wet-etch step in which HCl in water breaks the Si–Si bond of the SiH3-SiH3 model of silicon, direct mechanism with no adduct intermediate, 3 additional explicit waters, preformed etchant complex at 1 mol/L | PBE0-D3(BJ)/SMD//B3LYP-D4 (remark: this method missed its lab check) | G_rel of the reactant complex (RC) at 25 °C, with the infinitely separated reactants set to zero 28.8 kJ/mol | Gibbs energy of the transition state relative to the separated reactants (Si-Cl forms, Si-Si breaks and H transfer, 25 °C) 131.6 kJ/mol
Si-Si bond cleavage in SiH2F-SiH3 (a cluster model of silicon) by HF in aqueous solution, explicit solvation by 3 further H2O, 1 mol dm⁻³ etchant, by an associative mechanism | ωB97M-V/C-PCM//B3LYP-D4 (remark: this method missed its lab check) | G_rel of the reactant complex (RC) at 25 °C, with the infinitely separated reactants set to zero 25.3 kJ/mol | Gibbs energy of activation Δ‡G for TS1 measured from the isolated reactants (formation of the Si-F bond, 25 °C) 37.2 kJ/mol | ΔG(INT) vs. separated reactants (adduct, 25 °C) 43.6 kJ/mol | Gibbs energy ΔG of the second TS (silicon–silicon bond cleavage and hydrogen transfer) relative to the separate reactants at 25 °C 97.2 kJ/mol | product-complex free energy at 25 °C, referenced to the free reactants -98.6 kJ/mol
HF attack on Si(OH)3-OH in water with cleavage of the Si-O bond, explicit solvation by 3 further H2O, 1 mol dm⁻³ etchant, by an associative mechanism | DLPNO-CCSD(T)/CBS//B3LYP-D4 plus ωB97M-V/SMD solvation (remark: this method missed its lab check) | G_rel of the reactant complex (RC) at 25 °C, with the infinitely separated reactants set to zero 21.3 kJ/mol | Gibbs energy of activation Δ‡G for TS1 measured from the isolated reactants (formation of the Si-F bond, 25 °C) 72.3 kJ/mol | relative free energy ΔG of the adduct IM1 at 25 °C (separated reactants taken as zero) 39.9 kJ/mol | ΔG(separated reactants → adduct Int2) at 25 °C 18.9 kJ/mol | Gibbs free energy of TS3 (Si-O bond cleavage) relative to the separated reactants at 25 °C 23.0 kJ/mol | product-complex free energy at 25 °C, referenced to the free reactants -8.1 kJ/mol
HF-mediated Si–N bond scission in the SiCN model cluster Si(CH3)(OH)2-NHSiH3 in water, explicit solvation by 3 further H2O, 1 mol dm⁻³ etchant, by an associative mechanism | ωB97M-V/C-PCM//B3LYP-D4 (remark: this method missed its lab check) | G_rel of the reactant complex (RC) at 25 °C, with the infinitely separated reactants set to zero 33.8 kJ/mol | Gibbs energy of activation Δ‡G for TS1 measured from the isolated reactants (formation of the Si-F bond, 25 °C) 57.6 kJ/mol | ΔG(INT) vs. separated reactants (adduct, 25 °C) -1.7 kJ/mol | Gibbs energy at 25 °C of the second transition state, where the silicon–nitrogen bond breaks, referenced to infinitely separated reactants 3.0 kJ/mol | product-complex free energy at 25 °C, referenced to the free reactants -36.8 kJ/mol
Si-Si scission by F⁻(aq) (Si model cluster: SiH2(SiH3)-SiH3), explicit solvation by 3 further H2O, 1 mol dm⁻³ etchant, by an associative mechanism | r2SCAN-D4/SMD//B3LYP-D4 (remark: this method missed its lab check) | G_rel of the reactant complex (RC) at 25 °C, with the infinitely separated reactants set to zero 34.6 kJ/mol | Gibbs energy of activation Δ‡G for TS1 measured from the isolated reactants (formation of the Si-F bond, 25 °C) 68.8 kJ/mol | relative free energy ΔG of the adduct IM1 at 25 °C (separated reactants taken as zero) 61.5 kJ/mol | ΔG(IM2) relative to isolated reactants (bond cleaved, new group on central atom, T = 25 °C) 102.8 kJ/mol | relative Gibbs energy of TS3 at 25 °C (Si-O bond formation and H transfer, separated reactants = 0) 96.4 kJ/mol | product-complex free energy at 25 °C, referenced to the free reactants -18.3 kJ/mol
Ti–N bond breaking by H2PO4⁻(aq) in the Ti(OH)3-NHTi(OH)3 cluster model of an oxidized Ti nitride surface, 3 additional explicit water molecules, 1 M etchant, pathway in which the metal first binds the incoming group | ωB97M-V/C-PCM//B3LYP-D4 (remark: this method missed its lab check; includes the metal's uptake of water; the metal may hold too few waters; forms with a further bridge, which can be much lower, were left out) | G_rel of the reactant complex (RC) at 25 °C, with the infinitely separated reactants set to zero -9.7 kJ/mol | Gibbs energy of activation Δ‡G for TS1 measured from the isolated reactants (formation of the Ti-O bond, 25 °C) -15.4 kJ/mol | relative Gibbs energy ΔG of the intermediate (bond uncleaved, incoming non-water group bound to the metal, 25 °C, separated reactants as zero) -76.7 kJ/mol | Gibbs energy at 25 °C of the second transition state, where the titanium–nitrogen bond breaks, referenced to infinitely separated reactants -42.3 kJ/mol | product-complex free energy at 25 °C, referenced to the free reactants -95.3 kJ/mol
the aqueous cleavage of the Ga-As bond of Ga(OH)2(H2O)-AsH2 (a cluster model of GaAs) by water, 1 further explicit water, in pure water, hydrolysis | LC-ωPBE-D3(BJ)/SMD//B3LYP-D4 (remark: this method missed its lab check; includes the metal's uptake of water; the metal may hold too few waters) | G_rel of the reactant complex (RC) at 25 °C, with the infinitely separated reactants set to zero 5.6 kJ/mol | Gibbs energy of the first transition state relative to the separated reactants (3 H transfers, 25 °C) 68.0 kJ/mol | free-energy change at 25 °C from the separated reactants to the intermediate with the bond unbroken and no new group besides water on the metal 20.3 kJ/mol | Gibbs energy of the second transition state relative to the separated reactants (Ga-O forms and Ga-As breaks, 25 °C) 60.3 kJ/mol | product-complex free energy at 25 °C, referenced to the free reactants 15.7 kJ/mol
Si–Cl bond cleavage in SiCl(OH)2-Cl by OH⁻ in aqueous solution, 1 M etchant, +3 explicit H2O, direct reaction, no adduct formed | ωB97M-V/C-PCM//B3LYP-D4 (remark: this method missed its lab check) | G_rel of the reactant complex (RC) at 25 °C, with the infinitely separated reactants set to zero -49.8 kJ/mol | ΔG(TS) vs. isolated reactants at 25 °C (Si–O formation, Si–Cl scission, 3 H transfers) -2.0 kJ/mol | product-complex free energy at 25 °C, referenced to the free reactants -146.0 kJ/mol
aqueous oxidation of the Si-Si bond of Si(OSiH3)3-SiH3 (a cluster model of silicon under its native oxide) by peracetic acid, explicit solvation by 3 extra waters, 1 molar etchant, oxidation in more than one elementary step | LC-ωPBE-D3(BJ)/SMD//B3LYP-D4 (remark: this method missed its lab check) | G_rel of the reactant complex (RC) at 25 °C, with the infinitely separated reactants set to zero 24.3 kJ/mol | ΔG(INT) vs. separated reactants (adduct, 25 °C) 75.5 kJ/mol | Gibbs free energy of TS2 (Si–O bond formation, Si–Si and O–O bond cleavage, 2 H transfers) relative to the separated reactants at 25 °C 100.3 kJ/mol | product-complex free energy at 25 °C, referenced to the free reactants -513.3 kJ/mol
aqueous-phase attack of the NH2O⁻ ion that cleaves the Si–N bond of Si(NH2)3-N(SiH3)2 (a cluster representing silicon nitride), explicit solvation by 3 further H2O, 1 mol dm⁻³ etchant, by an associative mechanism | r2SCAN-D4/SMD//B3LYP-D4 (remark: this method missed its lab check) | G_rel of the reactant complex (RC) at 25 °C, with the infinitely separated reactants set to zero 16.6 kJ/mol | Gibbs energy of activation Δ‡G for TS1 measured from the isolated reactants (formation of the Si-O bond, 25 °C) 89.8 kJ/mol | ΔG(INT) vs. separated reactants (adduct, 25 °C) 29.5 kJ/mol | Gibbs energy at 25 °C of the second transition state, where the silicon–nitrogen bond breaks, referenced to infinitely separated reactants 54.6 kJ/mol | product-complex free energy at 25 °C, referenced to the free reactants -1.2 kJ/mol
the aqueous oxidation of the Si-Si bond of Si(OH)3-SiH3 (a cluster model of silicon) by peracetic acid, 3 further explicit waters, etchant at 1 mol/L, multistep oxidation | ωB97M-V/SMD//B3LYP-D4 (remark: this method missed its lab check) | G_rel of the reactant complex (RC) at 25 °C, with the infinitely separated reactants set to zero 14.1 kJ/mol | Gibbs energy of activation Δ‡G for TS1 measured from the isolated reactants (formation of the Si-O bond, 25 °C) 83.9 kJ/mol | ΔG(INT) vs. separated reactants (adduct, 25 °C) 63.2 kJ/mol | Gibbs free energy of TS2 (Si–O bond formation, Si–Si and O–O bond cleavage) relative to the separated reactants at 25 °C 76.9 kJ/mol | product-complex free energy at 25 °C, referenced to the free reactants -541.2 kJ/mol
Si-C bond breaking in the Si(OH)3-CH2SiH3 model cluster for SiC or SiCO (etchant: HF, solvent: water), 2 additional explicit water molecules, 1 M etchant, dissociative pathway | PBE0-D3(BJ)/SMD//B3LYP-D4 (remark: this method missed its lab check) | G_rel of the reactant complex (RC) at 25 °C, with the infinitely separated reactants set to zero 17.5 kJ/mol | Gibbs energy of the first transition state relative to the separated reactants (Si-C breaks and 2 H transfers, 25 °C) 153.3 kJ/mol | free-energy change at 25 °C from the separated reactants to the intermediate with the bond broken and the site left vacant 114.9 kJ/mol | G(TS2) − G(separated reactants) at 25 °C (TS2: Si–F formation + 2 H transfers) 142.3 kJ/mol | product-complex free energy at 25 °C, referenced to the free reactants -78.1 kJ/mol
aqueous oxidation of the Si-H bond of Si-H at a corner of a ten-atom cage cut from silicon and capped with H, as on a (111) face (a cluster model of silicon) by peracetic acid, 3 additional explicit water molecules, 1 M etchant, single-step oxidation | LC-ωPBE-D3(BJ)/SMD//B3LYP-D4 (remark: this method missed its lab check) | G_rel of the reactant complex (RC) at 25 °C, with the infinitely separated reactants set to zero 19.4 kJ/mol | Gibbs free energy of activation relative to the separated reactants at 25 °C (Si–O and H–O forming, Si–H and O–O breaking, 4 H transferred) 156.8 kJ/mol | product-complex free energy at 25 °C, referenced to the free reactants -382.0 kJ/mol
aqueous cleavage of the Si-Ge bond of SiH-Ge at a corner of a ten-atom cage cut from silicon and capped with H, as on a (111) face, with Si elsewhere (a cluster model of SiGe) by OH⁻, 1 M etchant, +3 explicit H2O, direct reaction, no adduct formed | PBE0-D3(BJ)/SMD//B3LYP-D4 (remark: this method missed its lab check) | G_rel of the reactant complex (RC) at 25 °C, with the infinitely separated reactants set to zero 31.2 kJ/mol | ΔG‡(TS1) from separated reactants for Si–O formation, Si–Ge cleavage and H transfer at 25 °C 55.1 kJ/mol | G(intermediate) − G(separated reactants) at 25 °C (bond broken, new group on the center) 14.7 kJ/mol | Gibbs energy ΔG of transition state 2 (transfer of hydrogen) relative to the infinitely separated reactants at 25 °C 46.3 kJ/mol | product-complex free energy at 25 °C, referenced to the free reactants -16.9 kJ/mol
aqueous cleavage of the Ge-S bond of Ge(OH)3-SGeH3 (a cluster model of sulfur-passivated germanium) by acid hydrolysis with H3O⁺, explicit solvation by 3 further H2O, 1 mol dm⁻³ etchant, by an associative mechanism | ωB97M-V/C-PCM//B3LYP-D4 (remark: this method missed its lab check; probably too high, as the hydronium must stay beside the bond) | G_rel of the reactant complex (RC) at 25 °C, with the infinitely separated reactants set to zero 25.8 kJ/mol | G(TS1) − ΣG(isolated reactants) at 25 °C (Ge–O bond formation and 2 H transfers) 104.2 kJ/mol | ΔG(INT) vs. separated reactants (adduct, 25 °C) 80.1 kJ/mol | ΔG_TS2 (Ge-S breaking + H transfer, T = 25 °C, relative to the free reactants) 89.0 kJ/mol | product-complex free energy at 25 °C, referenced to the free reactants 69.4 kJ/mol
Ge–Ge bond rupture on HF2⁻ attack in aqueous medium (germanium represented by the cluster GeF3–GeH3), explicit solvation by 3 further H2O, 1 mol dm⁻³ etchant, by an associative mechanism | PBE0-D3(BJ)/SMD//B3LYP-D4 (remark: this method missed its lab check) | G_rel of the reactant complex (RC) at 25 °C, with the infinitely separated reactants set to zero 29.3 kJ/mol | relative free energy ΔG of the adduct IM1 at 25 °C (separated reactants taken as zero) 3.9 kJ/mol | ΔG(TS2, Ge–F formation + H transfer) vs. separated reactants at 25 °C 20.2 kJ/mol | ΔG(separated reactants → adduct Int2) at 25 °C 18.9 kJ/mol | Gibbs energy of the third transition state relative to the separated reactants (Ge-Ge breaks, 25 °C) 134.0 kJ/mol | ΔG(isolated reactants → IM3) at 25 °C (bond broken and new group on the center in IM3) 117.6 kJ/mol